DFT results

crystal & symmetry & case & theory & remark & result \\
\hline
Ag$_2$SiTeO$_6$ & R3, No. 146 & +1.2% (0001) biaxial strain & DFT (LDA) & doubtful & ΔE vs. the undeformed cell 2.883 meV atom⁻¹ \\
K2SiF6 & Fm-3m & +1% biaxial strain in the (111) plane, other dimensions held & PET-MAD-S 1.6+D3(BJ) (machine-learned potential) & - & ΔE vs. the undeformed cell 0.505 meV atom⁻¹; mean in-plane stress (negative in compression) 0.586 GPa \\
orthorhombic-I HfO2 & Pbca & -0.8% biaxial strain in the (100) plane & SevenNet-0 (machine-learned potential) & - & ΔE vs. the undeformed cell 1.133 meV atom⁻¹; mean in-plane stress (negative in compression) -1.920 GPa \\
hafnium titanium silicide HfTi$_7$Si$_8$ & Pm, No. 6 & uniaxially strained by -1% along [010] & MACE-MPA-0 (machine-learned potential) & - & ΔE vs. the undeformed cell 0.894 meV atom⁻¹; σ (uniaxial, tension positive) -1.869 GPa \\
Sc$_2$Se$_2$Te & - & free-standing 2D crystal, biaxially strained in plane by +2.4% & MACE-MPA-0+D3(BJ) (machine-learned potential) & - & ΔE vs. the undeformed cell 9.176 meV atom⁻¹; mean in-plane 2D stress (positive = tensile) 2.172 N/m \\
GeSi2 & C2/m & +3.6% uniaxial strain along [100], other dimensions held & DFT-PBEsol & doubtful & ΔE vs. the undeformed cell 14.17 meV atom⁻¹ \\
TiPdGe & P-62m & -3% biaxial strain in the (0001) plane & SevenNet-0 (machine-learned potential) & - & ΔE vs. the undeformed cell 11.06 meV atom⁻¹; mean in-plane stress (negative in compression) -4.214 GPa \\
Ru2IrNi & Pmm2 & +0.5% uniaxial strain along [100] & PET-OMat-S (machine-learned potential) & - & ΔE vs. the undeformed cell 0.362 meV atom⁻¹; σ (uniaxial, tension positive) 1.729 GPa \\
scandium indium aluminum nitride ScInAlN$_3$ & Imm2, No. 44 & uniaxially strained by -0.5% along [100] & DFT-PBE & - & ΔE vs. the undeformed cell 0.342 meV atom⁻¹; σ (uniaxial, tension positive) -1.829 GPa \\
Zn$_5$S$_3$SeTe & Imm2, No. 44 & -0.5% (001) biaxial strain & DFT-PBEsol & - & ΔE vs. the undeformed cell 0.341 meV atom⁻¹; mean in-plane stress (negative in compression) -0.399 GPa \\
SnSi$_3$Ge$_4$ & Pmm2, No. 25 & -4.5% (001) biaxial strain, out-of-plane dimension fixed & DFT-r2SCAN & doubtful & ΔE vs. the undeformed cell 59.13 meV atom⁻¹ \\
cesium mercury bromide CsHgBr$_3$ & Pm$\bar{3}$m, No. 221 & uniaxially strained by -3% along [111] & DFT-PBEsol & - & ΔE vs. the undeformed cell 2.163 meV atom⁻¹; σ (uniaxial, tension positive) -0.668 GPa \\
barium lead titanium oxide BaPbTi$_2$O$_6$ & I4mm, No. 107 & +1.6% (001) biaxial strain & PET-OMat-S+D3(BJ) (machine-learned potential) & - & ΔE vs. the undeformed cell 4.497 meV atom⁻¹; mean in-plane stress (negative in compression) 3.584 GPa \\
anhydrite (CaSO4) & Cmcm & +1% biaxial strain in the (100) plane & PET-OMAD-S (machine-learned potential) & - & ΔE vs. the undeformed cell 1.250 meV atom⁻¹; mean in-plane stress (negative in compression) 1.549 GPa \\
tungsten molybdenum sulfide WMo$_3$S$_8$ & P$\bar{6}$m2, No. 187 & +2% (0001) biaxial strain, out-of-plane dimension fixed & PET-OMat-S+D3(BJ) (machine-learned potential) & - & ΔE vs. the undeformed cell 11.53 meV atom⁻¹; mean in-plane stress (negative in compression) 5.111 GPa \\
wurtzite BeO & - & uniaxially strained by +3% along [11$\bar{2}$0] & DFT-PBE & - & ΔE vs. the undeformed cell 6.847 meV atom⁻¹; σ (uniaxial, tension positive) 10.65 GPa \\
Ba2TiSnO6 & P4/mmm & -3% biaxial strain in the (001) plane & rigid-ion Morse (force field) & - & ΔE vs. the undeformed cell 21.92 meV atom⁻¹; mean in-plane stress (negative in compression) -9.218 GPa \\
galena (PbS) & Fm$\bar{3}$m, No. 225 & +2.25% (001) biaxial strain, out-of-plane dimension fixed & DFT-PBE & - & ΔE vs. the undeformed cell 10.61 meV atom⁻¹; mean in-plane stress (negative in compression) 2.750 GPa \\
Pb$_4$S$_2$SeTe & Pm, No. 6 & +1.5% (100) biaxial strain & DFT (LDA) & - & ΔE vs. the undeformed cell 2.720 meV atom⁻¹; mean in-plane stress (negative in compression) 1.030 GPa \\
Pt2Mo-type Ni$_2$V & Immm, No. 71 & -3% [010] uniaxial strain, lateral dimensions fixed & MEAM (force field) & doubtful: it relaxed to a cell whose proportions differ from the given one's by over 8% & ΔE vs. the undeformed cell 16.55 meV atom⁻¹; σ (uniaxial, tension positive) -14.19 GPa \\
Sn$_2$GeSi$_5$ & R3m, No. 160 & +2% (100) biaxial strain, out-of-plane dimension fixed & PET-OMat-S (machine-learned potential) & - & ΔE vs. the undeformed cell 9.296 meV atom⁻¹; mean in-plane stress (negative in compression) 2.902 GPa \\
magnesium chromium oxide MgCrO$_4$ & Cmcm, No. 63 & +2% [001] uniaxial strain, lateral dimensions fixed & PET-OMAD-S (machine-learned potential) & - & ΔE vs. the undeformed cell 1.415 meV atom⁻¹; σ (uniaxial, tension positive) 1.812 GPa \\
Ag-Cu-Ni-Sn compound Ag$_2$Cu$_3$NiSn$_2$ & Pm, No. 6 & uniaxially strained by -1.5% along [010] & PET-OMat-S (machine-learned potential) & - & ΔE vs. the undeformed cell 0.879 meV atom⁻¹; σ (uniaxial, tension positive) -1.145 GPa \\
hafnium oxide Hf$_6$O & P$\bar{3}$1c, No. 163 & +2% (0001) biaxial strain, out-of-plane dimension fixed & DFT-r2SCAN & doubtful & ΔE vs. the undeformed cell 15.11 meV atom⁻¹ \\